DFT results

substitutional Ru at the Mo site 0.1 Å below the Mo/Si-terminated (110) surface of tetragonal MoSi2 was studied in rev-vdW-DF2, where its z(Ru) − z(top atoms of clean surface) equals -0.29 Å, its off-site displacement of Ru equals 0.19 Å, its Ru–Si nearest-neighbour distance equals 2.39 Å, its atoms-in-molecules (AIM) charge of ruthenium equals -0.90 e and its maximum atomic displacement d_max in the host equals 0.06 Å.